Calculated properties

With r2SCAN meta-GGA, we obtain for PuCoBC (P4/nmm, no. 129) a magnetisation of 1.01 T and a spin polarisation at Fermi level of 68 %.

With r²SCAN+rVV10, we obtain for C7H7FN2S (P21/c) a mean electron mass of 4.40 electron masses.

With r2SCAN meta-GGA, we obtain for Na2PdIrF8 (P-1, no. 2) an energy above hull of 36 meV/atom, a cohesive energy of 3.78 eV/atom, a density of 4.92 g/cm³ and a formation energy with spin-orbit coupling of -2.096 eV/atom.

With r2SCAN meta-GGA, we obtain for Sr2MnPt3Sb4 (P-4m2, no. 115) a plasma frequency of 3.50 eV, a rms Fermi velocity of 6.23 ×10⁵ m/s, a resistivity times mean free path of 28.0 ×10⁻¹⁶ Ω m², a lowest plasma frequency of 2.35 eV, a highest plasma frequency of 3.95 eV and a resistivity times mean free path along best axis of 22.0 ×10⁻¹⁶ Ω m².

With HSE06 hybrid DFT, we obtain for Fr2Rb3IO6 (C2/m, no. 12) a calculated least direct gap of 3.10 eV, a calculated band gap with spin-orbit coupling of 3.09 eV and a calculated least direct gap with spin-orbit coupling of 3.10 eV.

Calculations on Cu2ZrTeSeS (C2/m) with r2SCAN meta-GGA yield a states at the Fermi level of 0.045 per eV per atom.

With r2SCAN meta-GGA, we obtain for Zr2N (R-3m, no. 166) an energy of formation of -1.30 eV per atom.

Calculations on Ba3Pt8Sn (R3m, no. 160) with r2SCAN meta-GGA yield a mean Bader basin volume (Ba) of 21.4 Å³, a mean Bader basin volume (Pt) of 20.5 Å³ and a mean Bader basin volume (Sn) of 20.5 Å³.

With r2SCAN meta-GGA, we obtain for HfIrGe (P-62m, no. 189) an interband ε2 (0.5 eV) of 1.9, an interband ε2 (0.75 eV) of 3.0, an interband ε2 (1 eV) of 8.1, an interband ε2 (1.25 eV) of 10, an interband ε2 (1.5 eV) of 18 and an interband ε2 (2 eV) of 17.

Calculations on CaY4Sb5 (Immm, no. 71) with r²SCAN+rVV10 yield a mean Bader basin volume (Ca) of 14.5 Å³, a mean Bader basin volume (Y) of 17.0 Å³ and a mean Bader basin volume (Sb) of 43.5 Å³.

Calculations on BaZnMoF7 (P2_1/c, no. 14) with r²SCAN+U yield a gap slope with pressure of 51.6 meV/GPa, a calculated gap slope with log volume of -3.03 eV, a calculated least direct gap slope with log volume of -3.22 eV, a log moment slope with log volume of 0.02 and a hydrostatic bulk modulus of 58.6 GPa.

Calculations on Ca2Pt4Ge3Bi (P-4m2, no. 115) with r2SCAN meta-GGA yield an interband ε2 (3 eV) of 6.7 and an interband ε2 (5 eV) of 8.2.